Within r²SCAN, Bi substituting for Te (site 1 of 3) in Cd4SeTe3 in P3m1 (1 in 12) (remark: doubtful: the moment doesn't fit the electron count, so bands are partly filled on this k-mesh) is found to have a net spin moment of the cell of 0.778 μB and a largest spin moment on one atom of 0.229 μB.
Within LDA, a neutral missing silicon atom (VSi) in β-Si<sub>3</sub>N<sub>4</sub> (28-atom cell) (remark: doubtful: the moment doesn't fit the electron count, so bands are partly filled on this k-mesh) is found to have a net spin moment of the cell of 3.714 μB and a largest spin moment on one atom of 0.962 μB.
Within vdW-DF-cx+U, antimony substituting for germanium (SbGe) in MnGeO<sub>3</sub> ilmenite (1 in 8) is found to have a net spin moment of the cell of 0.927 μB and a largest spin moment on one atom of 4.642 μB.
Within r²SCAN, bismuth substituting for magnesium (BiMg) in Mg<sub>4</sub>SiGe in P4/mmm, no. 123 (1 in 16) (remark: doubtful) is found to have a net spin moment of the cell of 0.200 μB and a largest spin moment on one atom of 0.009 μB.
The neutral germanium self-interstitial (Ge<sub>i</sub>) in PtTiGe in I-4m2, no. 119 (under +0.8% of biaxial strain in the (001) plane (on the ordered crystal's own axes), 24-atom cell) was studied in GGA-PBE (remark: doubtful), where its net spin moment of the cell equals 0.353 μB and its largest spin moment on one atom equals 0.234 μB.
Within rev-vdW-DF2, a neutral missing hydrogen atom (VH) in H<sub>2</sub>MnO<sub>2</sub> in C2/m, no. 12 (30-atom cell) is found to have a net spin moment of the cell of 1 μB and a largest spin moment on one atom of 4.471 μB.
Within optB88-vdW, nitrogen substituting for oxygen (NO) (3-fold site) in HfO<sub>2</sub> in Pca2<sub>1</sub>, no. 29 (1 in 16) is found to have a net spin moment of the cell of 1 μB and a largest spin moment on one atom of 0.661 μB.
Within GGA-PBE, a neutral missing sulfur atom (VS) in ReSTe in I-4m2, no. 119 (24-atom cell) (remark: doubtful) is found to have a net spin moment of the cell of 0.309 μB and a largest spin moment on one atom of 0.250 μB.
Within GGA-PBEsol, Zn substituting for In in AlInO3 in R3c (1 in 8) (remark: doubtful: the moment doesn't fit the electron count, so bands are partly filled on this k-mesh) is found to have a net spin moment of the cell of 0.539 μB and a largest spin moment on one atom of 0.049 μB.
A neutral Hf vacancy (6-fold site) in Zr3Hf3N8 in Imm2 (28-atom cell) was studied in BLYP (remark: doubtful), where its net spin moment of the cell equals 1.934 μB.
Se substituting for Cl in monoclinic KO3Cl in P21/m (1 in 8) was studied in GGA-PBEsol, where its net spin moment of the cell equals 1 μB and its largest spin moment on one atom equals 0.193 μB.
Within GGA-PBE, copper substituting for magnesium (CuMg) in ZnMgSe<sub>2</sub> in P6<sub>3</sub>mc, no. 186 (under +1.2% of biaxial strain in the (0001) plane (on the ordered crystal's own axes), 1 in 8) (remark: doubtful: the moment doesn't fit the electron count, so bands are partly filled on this k-mesh) is found to have a net spin moment of the cell of 0.887 μB and a largest spin moment on one atom of 0.288 μB.
Within GGA-PBEsol, a neutral missing silicon atom (VSi) in chalcopyrite MgSiN<sub>2</sub> in I-42d, no. 122 (32-atom cell) is found to have a net spin moment of the cell of 3.997 μB and a largest spin moment on one atom of 0.527 μB.
Chlorine substituting for selenium (ClSe) in Mg<sub>4</sub>TeSe<sub>3</sub> in P-43m, no. 215 (1 in 12) was studied in LDA (remark: doubtful: the moment doesn't fit the electron count, so bands are partly filled on this k-mesh), where its net spin moment of the cell equals 0.750 μB and its largest spin moment on one atom equals 0.083 μB.
Within PW91, antimony substituting for zinc (SbZn) in ZnMgF<sub>4</sub> in P-42<sub>1</sub>m, no. 113 (1 in 4) is found to have a net spin moment of the cell of 1 μB and a largest spin moment on one atom of 0.323 μB.
A neutral N vacancy (site 6 of 6) in InAl5N6 in Cm (36-atom cell) was studied in GGA-PBEsol (remark: doubtful: the moment doesn't fit the electron count, so bands are partly filled on this k-mesh), where its net spin moment of the cell equals 0.627 μB and its largest spin moment on one atom equals 0.047 μB.
Ag substituting for Si in stishovite (SiO2) in P42/mnm (1 in 8) was studied in GGA-PBEsol (remark: doubtful), where its net spin moment of the cell equals 0.500 μB and its largest spin moment on one atom equals 0.187 μB.
Ta substituting for Ti (site 1 of 2) in Ti2Pt2GeSi in P-4m2 (under -0.75% of biaxial strain in the (001) plane, 25% Ta) was studied in GGA-PBE (remark: doubtful), where its net spin moment of the cell equals 0.248 μB and its largest spin moment on one atom equals 0.066 μB.
Silver substituting for magnesium (AgMg) (site 2 of 2) in ZnMgO<sub>2</sub> in P3m1, no. 156 (1 in 8) was studied in GGA-PBEsol, where its net spin moment of the cell equals 0.997 μB and its largest spin moment on one atom equals 0.302 μB.
A neutral P vacancy (next to 4 Al) in InAl4P2As3 in R3m (30-atom cell) was studied in GGA-PBE, where its net spin moment of the cell equals 0.999 μB and its largest spin moment on one atom equals 0.070 μB.
Niobium substituting for tin (NbSn) (site 1 of 4) in Sn<sub>4</sub>S<sub>5</sub>Se<sub>3</sub> in Pm, no. 6 (12.5% Nb) was studied in PBE+D3(BJ) (remark: doubtful: the moment doesn't fit the electron count, so bands are partly filled on this k-mesh), where its net spin moment of the cell equals 0.556 μB and its largest spin moment on one atom equals 0.163 μB.
Within LDA, chlorine substituting for sulfur (ClS) (site 4 of 5) in Zn<sub>6</sub>S<sub>5</sub>Te in P3m1, no. 156 (1 in 20) (remark: doubtful) is found to have a net spin moment of the cell of 0.114 μB and a largest spin moment on one atom of 0.014 μB.
Within GGA-PBEsol, neutral lithium in an interstitial position (Li<sub>i</sub>) in CsCl-type CsBr (32-atom cell) is found to have a net spin moment of the cell of 0.926 μB and a largest spin moment on one atom of 0.069 μB.
Within GGA-PBE, a neutral missing strontium atom (VSr) in rock-salt SrO (32-atom cell) is found to have a net spin moment of the cell of 2 μB and a largest spin moment on one atom of 0.242 μB.
A neutral missing zinc atom (VZn) (site 1 of 8) in ZnS in P3m1, no. 156 (48-atom cell) was studied in GGA-PBE (remark: doubtful: the moment doesn't fit the electron count, so bands are partly filled on this k-mesh), where its net spin moment of the cell equals 0.875 μB and its largest spin moment on one atom equals 0.098 μB.
Within GGA-PBE, a neutral missing aluminum atom (VAl) (site 2 of 2) in Al<sub>4</sub>PbBaTe<sub>8</sub> in P422, no. 89 (28-atom cell) is found to have a net spin moment of the cell of 0.994 μB and a largest spin moment on one atom of 0.172 μB.
Sulfur substituting for fluorine (SF) in YNaCs<sub>2</sub>F<sub>6</sub> in Fm-3m, no. 225 (16.7% S) was studied in SCAN, where its net spin moment of the cell equals 1 μB and its largest spin moment on one atom equals 0.554 μB.
A neutral missing zinc atom (VZn) (site 2 of 5) in Zn<sub>5</sub>CdO<sub>6</sub> in P3m1, no. 156 (36-atom cell) was studied in GGA-PBE (remark: doubtful: the moment doesn't fit the electron count, so bands are partly filled on this k-mesh), where its net spin moment of the cell equals 1.708 μB and its largest spin moment on one atom equals 0.273 μB.
Within HSE03, vanadium substituting for tungsten in MoWO<sub>6</sub> in P4cc, no. 103 (1 in 4) (remark: doubtful) is found to have a net spin moment of the cell of 0.999 μB.
Within SCAN, the neutral fluorine self-interstitial (F<sub>i</sub>) in SrCaF<sub>4</sub> in R-3m, no. 166 (24-atom cell) is found to have a net spin moment of the cell of 1 μB and a largest spin moment on one atom of 0.572 μB.
Nitrogen substituting for oxygen (NO) (4-fold site) in Li<sub>2</sub>GeO<sub>3</sub> in Cmc2<sub>1</sub>, no. 36 (1 in 18) was studied in r²SCAN, where its net spin moment of the cell equals 1 μB and its largest spin moment on one atom equals 0.578 μB.
Within rVV10, a neutral missing oxygen atom (VO) (site 3 of 5) in NbTaK<sub>2</sub>O<sub>6</sub> in Amm2, no. 38 (30-atom cell) (remark: doubtful) is found to have a net spin moment of the cell of 0.210 μB and a largest spin moment on one atom of 0.029 μB.